1T-HfS2, carbon in an interstitial position (C_i) by HSE06 -> nearest-neighbour C–S distance, charge state +4 1.70 Å, nearest-neighbour C–S distance, charge state +3 1.73 Å, nearest-neighbour C–S distance, charge state 0 1.61 Å, nearest-neighbour C–S distance, charge state -1 1.66 Å, nearest-neighbour C–S distance, charge state -2 1.69 Å
hawleyite (CdS), carbon dopant on a cadmium site (CCd) by HSE06 -> nearest-neighbour C–S distance, charge state +2 1.71 Å, carbon displacement from the lattice site in the +2 charge state 0.87 Å, nearest-neighbour C–S distance, charge state +1 1.78 Å, carbon displacement from the lattice site in the +1 charge state 0.72 Å, nearest-neighbour C–S distance, charge state 0 1.69 Å, carbon displacement from the lattice site in the 0 charge state 1.96 Å
2H-MoS2, carbon dopant on a molybdenum site (CMo) by DD-RSH-CAM -> nearest-neighbour C–S distance, charge state 0 1.83 Å, carbon displacement from the lattice site in the 0 charge state 0.87 Å, nearest-neighbour C–S distance, charge state -1 1.82 Å, carbon displacement from the lattice site in the -1 charge state 0.81 Å, nearest-neighbour C–S distance, charge state -2 1.82 Å, carbon displacement from the lattice site in the -2 charge state 0.78 Å
2H-S2W, carbon dopant on a tungsten site (CW) by r²SCAN+rVV10 -> nearest-neighbour C–S distance, charge state 0 1.79 Å, carbon displacement from the lattice site in the 0 charge state 1.18 Å